trigonal Sr2CN2H2 in P-3m1 / PET-MAD-S 1.6 (machine-learned potential) / average volume per atom: 16.8 Å3/atom
tetragonal Fe-Co-Ni compound Fe5CoNi2 in I4/mmm / r2SCAN-L / total magnetic moment per atom: 1.98 μB per atom
MoSn4C5 in P3m1 / optB88-vdW / D(E) averaged from about 0.2 eV below to about 0.2 eV above EF: 0.339 states/eV per atom
monoclinic Cr-Pt compound CrPt5 in Pm, +2.4% uniaxial strain along [010], other dimensions held / MS-PBEl / D(E) averaged from about 0.4 eV below to about 0.4 eV above EF: 1.085 states/eV per atom / largest on-site spin moment: 2.921 μ_B
orthorhombic strontium tin sulfide SrSnS2 in Amm2 / r2SCAN+rVV10 / average volume per atom: 24.6 Å3/atom
monoclinic PtHf2S2Se4 in Cm, +2% uniaxial strain along [001], other dimensions held / evGW0@r2SCAN / computed band gap: 1.83 eV
ReNi5Al in P4/mmm / DFT-HSE06 / D(E) averaged from about 0.4 eV below to about 0.4 eV above EF: 0.643 states/eV per atom / G_VRH: 43.94 GPa / isotropic Young's modulus in the Voigt–Reuss–Hill (VRH) scheme: 121.8 GPa / highest zone-center phonon frequency of the computed cell: 389.6 cm^-1 / Poisson's ratio (Hill): 0.386 / aggregate compressional wave velocity VP: 4.900 km s⁻¹
tetragonal lanthanum gallium oxide La4Ga2O in I4/mmm / MACE-MPA-0 (machine-learned potential) / lowest q = 0 optical phonon frequency ν_opt (minus sign if imaginary): 34.01 cm^-1